Sc₄PSe₃ (Pm-3m, #221), -1% biaxial strain in the (111) plane by HSE06 => volume per atom 19.5 Å³/atom
Ge₃C (R-3m, #166), +1.6% biaxial strain in the (0001) plane by GGA-PBEsol => volume per atom 17.6 Å³/atom
PbNiRhCd (F-43m, #216) by LDA => volume per atom 15.9 Å³/atom
CoCeGe₃ (I4mm, #107), +0.5% uniaxial strain along [100] by r²SCAN (remark: without LO-TO splitting) => highest optical phonon frequency at Γ 301 1/cm
B2 AlNi, +6.75% shear strain between [001] and [110] by HSEsol => DOS near E_F (about ±0.2 eV) 0.293 states/eV per atom, average Fermi velocity 9.880 10⁵ m/s, energy difference ΔE with respect to the unstrained lattice 21.00 meV/atom, τ 8.644 GPa
ordered AlP₀.₈As₀.₂ (I-4m2, #119) by GGA-PBEsol => lowest optical phonon frequency at Γ (imaginary shown as negative) 83.82 1/cm, orientationally averaged electronic relative permittivity ε_r,∞ 8.576, lattice thermal conductivity at 300 K, averaged over x, y and z 40.44 W/mK, κ_L perpendicular to c at 300 K 47.48 W/mK, orientation-averaged phonon thermal conductivity at 300 K for isotopically pure material 40.44 W/mK, isotropically averaged refractive index n(λ → ∞) 2.929
Pb₂MgS₂Se (I4/mmm, #139) by PBE0 => calculated E_g 2.24 eV
HfCaO₃ (R-3, #148) by LDA+U => volume per atom 12.9 Å³/atom
Ta₂PtS₃Se₃ (P3m1, #156) by rVV10 => lowest optical phonon frequency at Γ (imaginary shown as negative) 19.29 1/cm
Sr₂Sb₂O₅ (C2/m, #12) by r²SCAN => volume per atom 18.0 Å³/atom
Cu₄YCa (F-43m, #216) by GGA-PBEsol => isotropic Poisson ratio (VRH) 0.319, longitudinal acoustic velocity (polycrystalline average) 4.569 km/s, isotropic aggregate V_S 2.355 km/s, Debye temperature (elastic) 308.7 K
IrAlLi₂O₄ (P2/m, #10), +1% biaxial strain in the (100) plane by r²SCAN => longest O–X distance (X = first-shell neighbor) 2.310 Å, lattice strain perpendicular to the (100) planes -0.538 %
ordered Cs₀.₅Rb₀.₅LuO₂ (P-6m2, #187) by MACE-MPA-0 (machine-learned potential) => volume per atom 17.2 Å³/atom
SnNi₁₀Sb (C2/m, #12) by LDA (remark: doubtful: it includes the strain energy of another functional's geometry) => formation enthalpy -0.05 eV atom⁻¹
ZnGaHf (Imma, #74) by GGA-PBEsol => lowest optical phonon frequency at Γ (imaginary shown as negative) 83.15 1/cm, electron-phonon coupling constant λ 0.289, electron mean free path λ (300 K) 6.234 nm
Pb₂GeSSe₂ (Imm2, #44) by mBEEF => formation enthalpy -0.35 eV atom⁻¹
WZr₂HfN₄ (P2/m, #10) by GGA-PBEsol => formation enthalpy -1.46 eV atom⁻¹
NbLaMg₂O₆ (R3, #146) by r²SCAN => crystallographic density D_x 5.216 g/cm^3, ⟨d_NN⟩ 2.020 Å, length of lattice vector a 5.389 Å, unit cell dimension c 14.30 Å, avg. NN distance at the La site (6 neighbors) 2.490 Å
Cu₂ScYO₂Te₂ (P4mm, #99) by HSEsol => calculated smallest direct gap 1.993 eV
HfTaNi4Si4 (Cmmm) by HSE06 => incompressibility 203 GPa
AuRb₃KICl₂ (Pm, #6) by LDA (remark: doubtful: it includes the strain energy of another functional's geometry) => formation enthalpy -1.46 eV atom⁻¹
PtCuPS2 (Cmc21) by r2SCAN+SOC => volume per atom 16.6 Å³/atom
Ba₃GeO (Imma, #74) by GGA-PBEsol => formation enthalpy -1.39 eV atom⁻¹
FeV₂ (P-3m1, #164), at 5 GPa by GGA-PBEsol (remark: without LO-TO splitting) => highest optical phonon frequency at Γ 327 1/cm